We ran r2SCAN on SrLa₅Ga₅SiO₁₈ (P3) and found that its V/N is 11.5 Å3/atom.